Task: estimate the r2SCAN+rVV10 on rescaled rev-vdW-DF2 geometries result for Ta in place of one Si atom 2.7 Å below the Si-terminated hexagonal MoSi2(10-11) surface (remark: the same calculation in rev-vdW-DF2 missed its lab check on pure metals).
Answer: substitution energy of Ta for Si relative to bulk Ta and bulk Si 1.29 eV and E_segr from a like site at 4.5 Å depth to this site (negative if exothermic) -0.47 eV

Q: What does r2SCAN+rVV10 on rescaled rev-vdW-DF2 geometries give for Ta substituting for one Rh atom 4.5 Å beneath the stepped Rh(211) surface (remark: the same calculation in rev-vdW-DF2 missed its lab check on pure metals; the slab may have a lower magnetic state)?
A: The substitution energy of Ta for Rh relative to bulk Ta and bulk Rh is -1.95 eV.

Task: estimate the rev-vdW-DF2 result for one Zn-for-Al substitution 2.3 Å deep in θ-CuAl2(001) with Al termination (remark: this method missed its lab check on pure metals; run without spin, though it may be magnetic).
Answer: substitution energy of Zn for Al relative to bulk Zn and bulk Al 0.24 eV and E_segr from a like site at 4.7 Å depth to this site (negative if exothermic) -0.01 eV

Q: What does BEEF-vdW on rescaled rev-vdW-DF2 geometries give for the RuAl(100) slab with one Zn atom substituted at the Ru site 4.3 Å below its Al-terminated surface (remark: the same calculation in rev-vdW-DF2 missed its lab check on pure metals)?
A: The substitution energy of Zn for Ru relative to bulk Zn and bulk Ru is 0.46 eV.

Task: estimate the RPBE on rescaled rev-vdW-DF2 geometries result for a substitutional Ta impurity at a lattice site 3.7 Å beneath the (110) surface of Cu (remark: the same calculation in rev-vdW-DF2 missed its lab check on pure metals).
Answer: substitution energy of Ta for Cu relative to bulk Ta and bulk Cu 1.19 eV

Task: estimate the r2SCAN+rVV10 on rescaled rev-vdW-DF2 geometries result for a substitutional Ga impurity at a lattice site 4.6 Å beneath the (110) surface of Ta (remark: the same calculation in rev-vdW-DF2 missed its lab check on pure metals).
Answer: formation energy of substitutional Ga at the Ta site relative to GaH3(g) − 3/2 H2(g) and Ta(s) -1.94 eV

Task: estimate the BEEF-vdW on rescaled rev-vdW-DF2 geometries result for P-substituted C54-TiSi2(111) (Si-terminated, one Si → P, site depth 4.4 Å) (c > b > a cell setting) (remark: the same calculation in rev-vdW-DF2 missed its lab check on pure metals; the clean surface is partly reconstructed).
Answer: formation energy of substitutional P at the Si site relative to PH3(g) − 3/2 H2(g) and Si(s) -0.43 eV

Task: estimate the RPBE on rescaled rev-vdW-DF2 geometries result for a single Ti-for-Ni substitution 0.5 Å under the mixed Ni–Si termination of NiSi(111) (Ti relaxes to an off-site position, axes chosen so that b < a < c) (remark: the same calculation in rev-vdW-DF2 missed its lab check on pure metals; a host atom moved far off its site; metastable, as a structure with a displaced host atom lies lower).
Answer: E_f(Ti_Ni) vs. solid Ti and FM bulk Ni 0.26 eV and E_segr from a like site at 4.0 Å depth to this site (negative if exothermic) -0.83 eV

Task: estimate the rev-vdW-DF2 result for a substitutional F impurity at a lattice site 5.2 Å beneath the (111) surface of Mo (off-site relaxation of F) (remark: this method missed its lab check on pure metals).
Answer: formation energy of substitutional F on the Mo site relative to HF(g) − 1/2 H2(g) and Mo(s) 3.77 eV

Task: estimate the RPBE on r2SCAN geometries result for substitutional Li on the Ta site in amorphous Ta50Si20N30 (unweighted average over sites) (remark: not checked against measurements; a learned potential made the glass).
Answer: substitution energy with bulk Li and bulk Ta as reference states 0.44 eV

Q: What does r2SCAN+rVV10 on rescaled rev-vdW-DF2 geometries give for a single Si_Al defect 5.3 Å beneath the Al-terminated Al3Ta(110) surface (remark: the same calculation in rev-vdW-DF2 missed its lab check on pure metals)?
A: The substitution energy of Si for Al relative to bulk Si and bulk Al is 0.30 eV.

Task: estimate the RPBE on r2SCAN geometries result for substitutional W on the Ni site in amorphous Ni60Nb40 (unweighted average over sites) (remark: not checked against measurements; a learned potential made the glass; only 2 sites gave a value).
Answer: substitution energy with bulk W and bulk Ni as reference states 1.27 eV

Task: estimate the RPBE on rescaled rev-vdW-DF2 geometries result for Sb in place of one Ni atom 3.8 Å below the Ni-terminated δ-Ni2Si(100) surface (axes b < a < c) (remark: the same calculation in rev-vdW-DF2 missed its lab check on pure metals; the clean slab may be magnetic; a host atom moved far off its site; metastable, as a structure with a displaced host atom lies lower).
Answer: E_sub (Sb from SbH3(g) − 3/2 H2(g), Ni to FM bulk Ni) 1.99 eV

Q: What does r2SCAN+rVV10 on rescaled rev-vdW-DF2 geometries give for Ge substituting for one Ir atom 2.2 Å beneath the stepped Ir(211) surface (remark: the same calculation in rev-vdW-DF2 missed its lab check on pure metals)?
A: The substitution energy of Ge for Ir relative to bulk Ge and bulk Ir is 0.00 eV and the E_segr from a like site at 4.6 Å depth to this site (negative if exothermic) is -0.51 eV.

Task: estimate the BEEF-vdW on rescaled rev-vdW-DF2 geometries result for a single S_Si defect 1.9 Å beneath the Si-terminated NbSi2(10-12) surface (remark: the same calculation in rev-vdW-DF2 missed its lab check on pure metals).
Answer: substitution energy ΔE_sub (S reservoir: H2S gas minus H2, Si reservoir: solid Si) 0.24 eV and E_segr from a like site at 4.1 Å depth to this site (negative if exothermic) -0.33 eV

Q: What does r2SCAN+rVV10 on rescaled rev-vdW-DF2 geometries give for Hf in place of one Al atom 4.4 Å below the Al/Ir-terminated IrAl(110) surface (remark: the same calculation in rev-vdW-DF2 missed its lab check on pure metals)?
A: The substitution energy of Hf for Al relative to bulk Hf and bulk Al is 0.37 eV.

Q: What does r2SCAN+rVV10 on rescaled rev-vdW-DF2 geometries give for Si substituting for one W atom in the first layer of the W(110) surface (remark: the same calculation in rev-vdW-DF2 missed its lab check on pure metals)?
A: The substitution energy of Si for W relative to bulk Si and bulk W is -1.24 eV and the E_segr from a like site at 4.4 Å depth to this site (negative if exothermic) is -1.78 eV.

Q: What does BEEF-vdW on rescaled rev-vdW-DF2 geometries give for Pt in place of one Si atom 4.5 Å below the Si-terminated IrSi(011) surface (axes b < a < c) (remark: the same calculation in rev-vdW-DF2 missed its lab check on pure metals; a whole plane shifted sideways, so it may depend on the slab's size)?
A: The substitution energy of Pt for Si relative to bulk Pt and bulk Si is 3.03 eV.

Task: estimate the RPBE on rescaled rev-vdW-DF2 geometries result for Ni substituting for one Co atom at a depth of 0.2 Å in Al/Co-terminated CoAl(110) (remark: the same calculation in rev-vdW-DF2 missed its lab check on pure metals).
Answer: substitution energy (Ni taken from ferromagnetic solid Ni, Co returned to ferromagnetic solid Co) -0.51 eV and E_segr from a like site at 4.1 Å depth to this site (negative if exothermic) -0.46 eV

Q: What does r2SCAN+rVV10 on rescaled rev-vdW-DF2 geometries give for Ti in place of one Al atom 2.7 Å below the Al-terminated γ-TiAl(110) surface (indices of the four-atom cell) (remark: the same calculation in rev-vdW-DF2 missed its lab check on pure metals; the slab may have a lower magnetic state)?
A: The substitution energy of Ti for Al relative to bulk Ti and bulk Al is 1.13 eV and the E_segr from a like site at 5.5 Å depth to this site (negative if exothermic) is 0.02 eV.

Task: estimate the rev-vdW-DF2 result for antimony substituting for a single rhodium atom 0.8 Å beneath the silicon-terminated (011) surface of RhSi in the MnP structure (Sb relaxes to an off-site position, axes chosen so that b < a < c) (remark: this method missed its lab check on pure metals).
Answer: formation energy of substitutional Sb at the Rh site relative to SbH3(g) − 3/2 H2(g) and Rh(s) 0.01 eV

Task: estimate the rev-vdW-DF2 result for a single W-for-Co substitution 3.8 Å under the mixed Co–Si termination of CoSi2(110) (remark: this method missed its lab check on pure metals; metastable, as the impurity lies lower away from the site).
Answer: E_f(W_Co) vs. solid W and FM bulk Co 2.70 eV

Q: What does r2SCAN+rVV10 on rescaled rev-vdW-DF2 geometries give for In substituting for one Ni atom at a depth of 4.2 Å in Al/Ni-terminated NiAl(110) (remark: the same calculation in rev-vdW-DF2 missed its lab check on pure metals)?
A: The E_sub (In from InH3(g) − 3/2 H2(g), Ni to FM bulk Ni) is 1.27 eV.

Task: estimate the rev-vdW-DF2 result for C substituting for one Rh atom at a depth of 0.2 Å in Al/Rh-terminated RhAl(110) (off-site relaxation of C) (remark: this method missed its lab check on pure metals).
Answer: reaction energy for C substitution on the Rh site, consuming CH4(g) and producing 2 H2(g) and Rh(s) 5.11 eV and E_segr from a like site at 4.3 Å depth to this site (negative if exothermic) -1.40 eV

Q: What does PBEsol on r2SCAN geometries give for substitutional Ir on the Nb site in amorphous NbN (unweighted average over sites) (remark: not checked against measurements; a learned potential made the glass)?
A: The substitution energy with bulk Ir and bulk Nb as reference states is 2.86 eV.

Task: estimate the rev-vdW-DF2 result for a substitutional Cu impurity at a lattice site 2.2 Å beneath the (110) surface of Nb (remark: this method missed its lab check on pure metals).
Answer: substitution energy of Cu for Nb relative to bulk Cu and bulk Nb 0.76 eV and E_segr from a like site at 4.6 Å depth to this site (negative if exothermic) 0.38 eV

Task: estimate the BEEF-vdW on rescaled rev-vdW-DF2 geometries result for In in place of one Ru atom 4.6 Å below the Ru(10-10) surface (remark: the same calculation in rev-vdW-DF2 missed its lab check on pure metals).
Answer: formation energy of substitutional In at the Ru site relative to InH3(g) − 3/2 H2(g) and Ru(s) -0.94 eV

Task: estimate the r2SCAN+rVV10 on rescaled rev-vdW-DF2 geometries result for C substituting for one Sc atom at a depth of 0.2 Å in Al/Sc-terminated Al3Sc(111) (off-site relaxation of C) (remark: the same calculation in rev-vdW-DF2 missed its lab check on pure metals; metastable, as a structure with a displaced host atom lies lower).
Answer: reaction energy for C substitution on the Sc site, consuming CH4(g) and producing 2 H2(g) and Sc(s) 4.44 eV and E_segr from a like site at 4.9 Å depth to this site (negative if exothermic) -0.49 eV

Q: What does r2SCAN+rVV10 on rescaled rev-vdW-DF2 geometries give for Pt substituting for one Si atom at a depth of 3.0 Å in Co/Si-terminated CoSi(100) (remark: the same calculation in rev-vdW-DF2 missed its lab check on pure metals; the slab may have a lower magnetic state; the clean slab may be magnetic)?
A: The substitution energy of Pt for Si relative to bulk Pt and bulk Si is 2.33 eV.

Q: What does rev-vdW-DF2 give for the Mo3Si(110) slab with one As atom substituted at the Mo site 4.1 Å below its Si-terminated surface (remark: this method missed its lab check on pure metals)?
A: The formation energy of substitutional As at the Mo site relative to AsH3(g) − 3/2 H2(g) and Mo(s) is 0.94 eV.

Q: What does r2SCAN+rVV10 on rescaled rev-vdW-DF2 geometries give for a substitutional W impurity at a lattice site 4.5 Å beneath the (111) surface of Pd (remark: the same calculation in rev-vdW-DF2 missed its lab check on pure metals)?
A: The substitution energy of W for Pd relative to bulk W and bulk Pd is -1.38 eV.

Task: estimate the BEEF-vdW on rescaled rev-vdW-DF2 geometries result for Ag in place of one Ni atom 3.8 Å below the Si-terminated NiSi2(111) surface (remark: the same calculation in rev-vdW-DF2 missed its lab check on pure metals; metastable, as a structure with a displaced host atom lies lower).
Answer: E_f(Ag_Ni) vs. solid Ag and FM bulk Ni 3.55 eV